r²SCAN+rVV10//rev-vdW-DF2 run on surface reaction C2H5_ads → C2H4_ads + H_ads on single-crystal Rh(211) (remark: not checked against measurements; the slab's lower magnetic state isn't used) finished: reaction energy (each species adsorbed separately) = -0.50 eV
r²SCAN+rVV10 run on densified a-SiO2, reaction Si-O + H2O → Si-OH + H-O of one molecule with one Si-O bond, at one 1.61 Å bond picked as typical, with the attacked Si bonded to 4 O, and the leaving O to 2 Si at an angle of 143° to the bond (remark: this method missed its lab check on reaction energies; the glass is a bond-switching model) finished: reaction energy (from the free gas and the empty glass, negative if favourable) = 0.90 eV